Crystal  Space group  System  Functional  Remark  Result
orthorhombic ordered Hf0.75Zr0.25O2  Pmm2, #25  (100) biaxial strain, ε = +1.6%  GGA-PBEsol  -  longest distance from O to its first shell of neighbours 2.084 Å; strain normal to the (100) plane -1.237 %
triclinic TaNb2WO8  P-1, #2  under uniaxial strain of -3% in the [010] direction  r²SCAN  -  longest distance from O to its first shell of neighbours 2.094 Å; mean transverse strain 0.758 %
monoclinic vanadium(III) oxyfluoride (VOF)  P2_1/c, #14  under uniaxial strain of +0.5% in the [001] direction  GGA-PBEsol  -  longest distance from O to its first shell of neighbours 2.039 Å; mean transverse strain -0.164 %
monoclinic TaNbO5  P2/m, #10  (001) biaxial strain, ε = +1.2%  r²SCAN  -  longest distance from O to its first shell of neighbours 1.930 Å; strain normal to the (001) plane 0.065 %
orthorhombic HAlO2  Cmc2_1, #36  (010) biaxial strain, ε = -0.8%  PBE+D3(BJ)  -  longest distance from O to its first shell of neighbours 1.956 Å; strain normal to the (010) plane 0.548 %
W2MoO9  Cmmm  +3.6% biaxial strain in the (001) plane  GGA-PBE  -  longest distance from O to its first shell of neighbours 1.976 Å; strain normal to the (001) plane -0.412 %
orthorhombic RhIrO4  Cmmm, #65  -  r²SCAN  -  longest distance from O to its first shell of neighbours 1.994 Å
CrVO4  Cmmm  -1% uniaxial strain along [001]  GGA-PBE  -  longest distance from O to its first shell of neighbours 1.950 Å; mean transverse strain 0.306 %
monoclinic ordered Ge0.5Si0.5O2  Pc, #7  under uniaxial strain of +0.5% in the [010] direction  GGA-PBEsol  -  longest distance from O to its first shell of neighbours 1.756 Å; mean transverse strain -0.056 %
monoclinic silica (SiO2)  Cc, #9  under uniaxial strain of +1% in the [010] direction  GGA-PBE  -  longest distance from O to its first shell of neighbours 1.627 Å; mean transverse strain 0.015 %
orthorhombic SnWO5  Pmma, #51  (001) biaxial strain, ε = -0.8%  rev-vdW-DF2  -  longest distance from O to its first shell of neighbours 2.168 Å; strain normal to the (001) plane 1.871 %
orthorhombic HfWTi2O8  Cmmm, #65  under uniaxial strain of -2% in the [100] direction  r²SCAN  -  longest distance from O to its first shell of neighbours 2.096 Å; mean transverse strain 0.320 %
orthorhombic K5AuO2I2  Pbam, #55  under 4 GPa pressure  GGA-PBEsol  -  longest distance from O to its first shell of neighbours 2.004 Å; change in volume -11.34 %
monoclinic lanthanum metaborate (LaB3O6)  C2/c, #15  (001) biaxial strain, ε = +2.4%  GGA-PBEsol  -  longest distance from O to its first shell of neighbours 1.491 Å; strain normal to the (001) plane -2.342 %
orthorhombic BST50 (BaSrTi2O6)  Pmm2, #25  under uniaxial strain of +1.6% in the [001] direction  r²SCAN  -  longest distance from O to its first shell of neighbours 2.147 Å
orthorhombic SrMnCO2  Pmmm, #47  under uniaxial strain of -1% in the [100] direction  GGA-PBEsol  -  longest distance from O to its first shell of neighbours 1.982 Å; mean transverse strain 0.213 %
monoclinic sodium ferrite (NaFeO2)  C2/m, #12  (001) biaxial strain, ε = -1.5%  GGA-PBE  -  longest distance from O to its first shell of neighbours 2.094 Å; strain normal to the (001) plane 0.802 %
BaSrZr2O6  Amm2  +1.5% biaxial strain in the (010) plane  GGA-PBE  -  longest distance from O to its first shell of neighbours 2.163 Å; strain normal to the (010) plane -0.984 %
karrooite (magnesium dititanate)  Cmcm, #63  (001) biaxial strain, ε = +1%  GGA-PBE  -  longest distance from O to its first shell of neighbours 2.082 Å; strain normal to the (001) plane -0.747 %
monoclinic lanthanum tantalate  -  under uniaxial strain of +0.75% in the [100] direction  GGA-PBEsol  -  longest distance from O to its first shell of neighbours 2.035 Å; mean transverse strain -0.148 %
monoclinic Si2GeO6  C2, #5  (010) biaxial strain, ε = +1.6%  GGA-PBE  -  longest distance from O to its first shell of neighbours 1.759 Å; strain normal to the (010) plane -0.434 %
orthorhombic Ba2SiO4  Pnma  at 3 GPa  GGA-PBEsol  -  longest distance from O to its first shell of neighbours 1.649 Å; change in volume -3.486 %
orthorhombic TiVO4  Cmmm, #65  (100) biaxial strain, ε = -0.8%  GGA-PBEsol  -  longest distance from O to its first shell of neighbours 1.974 Å; strain normal to the (100) plane 0.291 %
monoclinic CaPbHfTiO6  Pm, #6  under 6 GPa pressure  r²SCAN  doubtful: the cells may differ in a second way, such as a distortion that only some of them made, so their differences needn't come from the stated change  longest distance from O to its first shell of neighbours 2.192 Å; change in volume -4.924 %
monoclinic ordered Mg0.2Zn0.8O  Cm, #8  (100) biaxial strain, ε = +2%  GGA-PBE  -  longest distance from O to its first shell of neighbours 2.025 Å; strain normal to the (100) plane -2.068 %
Si2P2O  Cmc21  -  GGA-PBE  -  longest distance from O to its first shell of neighbours 1.684 Å
monoclinic MgCdSn2O6  Cm, #8  under uniaxial strain of -3% in the [100] direction  GGA-PBE  -  longest distance from O to its first shell of neighbours 2.241 Å; mean transverse strain 0.950 %
orthorhombic LaTiTaO6  Pna2_1, #33  (001) biaxial strain, ε = -1.5%  GGA-PBE  -  longest distance from O to its first shell of neighbours 2.139 Å; strain normal to the (001) plane 1.138 %
orthorhombic ordered Hf0.25Zr0.75O2  Pmm2, #25  (001) biaxial strain, ε = -1%  GGA-PBEsol  -  longest distance from O to its first shell of neighbours 2.605 Å; strain normal to the (001) plane 0.450 %
orthorhombic Pb2SbVO6  Pmm2, #25  under uniaxial strain of -1% in the [010] direction  GGA-PBEsol  -  longest distance from O to its first shell of neighbours 2.107 Å; mean transverse strain 0.406 %
monoclinic BaAl2ZrO6  P2_1/m, #11  under 1.5 GPa pressure  GGA-PBEsol  -  longest distance from O to its first shell of neighbours 1.868 Å; change in volume -2.066 %
orthorhombic MgCd2ZnO4  Amm2, #38  (001) biaxial strain, ε = -3.6%  GGA-PBEsol  -  longest distance from O to its first shell of neighbours 2.188 Å; strain normal to the (001) plane 5.243 %